CoSi2 (cobalt disilicide) (Fm-3m), fluorite-type structure, in shear on (001) along [100], other stresses relaxed; DFT (r2SCAN); lowest phonon frequency at 7% shear strain (small-supercell wavevectors, translational modes excluded, negative if imaginary) 2.02 THz
RuAl (Pm-3m), under a constant hydrostatic pressure of 8 GPa, in shear on (110) along [001], other stresses relaxed, stress and strain counted from the hydrostatic state; DFT (r2SCAN) (remark: run without spin, though a magnetic state lies lower at the highest stress); lowest phonon frequency at 14% shear strain (small-supercell wavevectors, translational modes excluded, negative if imaginary) 2.48 THz; lowest phonon frequency at 17.5% shear strain (small-supercell wavevectors, translational modes excluded, negative if imaginary) 1.39 THz
TaN (tantalum nitride) (P-6m2), WC-type structure, in shear on (11-22) along [11-2-3], other stresses relaxed; DFT (r2SCAN); lowest phonon frequency at 24.5% shear strain (small-supercell wavevectors, translational modes excluded, negative if imaginary) 2.21 THz
AlN (aluminum nitride) (P63mc), wurtzite structure, in tension along [0001], other stresses relaxed; DFT (r2SCAN); frequency of the softest non-translational phonon mode in a small supercell under 15% tensile strain (negative values denote imaginary modes) 4.68 THz
InP (F-43m), in hydrostatic tension; DFT (r2SCAN); minimum phonon frequency over q-points commensurate with a small supercell at an average linear strain of 12% (excluding acoustic modes at Γ, imaginary given as negative) 1.76 THz
WSi2 (tungsten disilicide) (I4/mmm), C11b structure, under a constant hydrostatic pressure of 8 GPa, in tension along [100], other stresses relaxed, stress and strain counted from the hydrostatic state; DFT (r2SCAN) (remark: past the first instability in r2SCAN); frequency of the softest non-translational phonon mode in a small supercell under 15% tensile strain (negative values denote imaginary modes) -1.89 THz
TiN (titanium nitride) (Fm-3m), under a constant hydrostatic pressure of 8 GPa, in tension along [100], other stresses relaxed, stress and strain counted from the hydrostatic state; DFT (r2SCAN); frequency of the softest non-translational phonon mode in a small supercell under 7.5% tensile strain (negative values denote imaginary modes) 1.69 THz
Ir (iridium) (Fm-3m), in compression along [110], other stresses relaxed; DFT (r2SCAN) (remark: past the first instability in r2SCAN); lowest phonon frequency at 12% compressive strain (small-supercell wavevectors, translational modes excluded, negative if imaginary) -1.81 THz; lowest phonon frequency at 17.4% compressive strain (small-supercell wavevectors, translational modes excluded, negative if imaginary) -5.44 THz
Rh (rhodium) (Fm-3m), in biaxial tension in (110), equal strains in the plane, free along its normal; DFT (r2SCAN) (remark: run without spin, though a magnetic state lies lower at the highest stress; past the first instability in r2SCAN); lowest vibrational frequency of a small supercell biaxially strained by 10% (rigid translations removed, imaginary shown as negative) -2.20 THz; lowest vibrational frequency of a small supercell biaxially strained by 12% (rigid translations removed, imaginary shown as negative) -3.10 THz